Simulation summary

formula & symmetry & system & theory & remark & result \\
\hline
YSbS3 & P21/m & F on S's site, site 2e at 0.81 0.25 0.97 & hybrid DFT (HSE06) & - & (+1/-1) charge transition level above the VBM 1.02 eV; (+1/-1) charge transition level below the CBM 0.36 eV \\
cubic Co6 Te1 Y12 & Im-3 & - & DFT (r2SCAN) & - & mean spins by Hirshfeld partitioning (Co) 0.85 μB \\
tetragonal Ir1 Mg1 O6 Ta1 & P4₂nm & iridium-193 Mössbauer spectra & DFT (r2SCAN) & - & Ir Mössbauer ΔE_Q 4.09 mm/s; electric field gradient V_zz at Ir 26.3 ×10²¹ V/m²; electric field gradient asymmetry η at the iridium nucleus 0.23 \\
BaF₂ (111) (Fm-3m) covered by BiI₃ (0001) (R-3) & - & - & r²SCAN+rVV10 with HSE06 band edges & this method missed its lab check & conduction band offset (BiI₃ relative to BaF₂) -4.89 eV \\
tetragonal Co1 Mg1 & P4/nmm & - & r²SCAN + spin-orbit coupling & - & m_orb(Co) for M ∥ c 0.070 μ_B \\
orthorhombic Cr1 Fe1 Mo1 & Imma & - & DFT (r2SCAN) & - & mean Cr spin moment together with the spin it induces in its surroundings 0.55 μ_B; mean Fe spin moment together with the spin it induces in its surroundings 1.7 μ_B \\
orthorhombic Cr2 Fe1 Ir1 & Immm & - & r²SCAN + spin-orbit coupling & - & orbital magnetic moment of chromium with spins along the a axis 0.016 μ_B; orbital magnetic moment of iridium with spins along the a axis 0.062 μ_B; orbital magnetic moment of iridium with spins along the b axis 0.030 μ_B \\
OsO2 & P42/mnm & 189Os Mössbauer spectrum & DFT (r2SCAN) & - & signed quadrupole coupling constant (QCC) of Os -18.59 mm/s; electric field gradient V_zz at Os -26.1 ×10²¹ V/m²; electric field gradient asymmetry η at the osmium nucleus 0.14 \\